Calculated properties

formula & symmetry & method & total magnetic moment per atom [μ_B/atom] \\
\hline
Mg-Nb-Pd compound MgNbPd$_{6}$ & Fm-3m & r2SCAN & 0.00 \\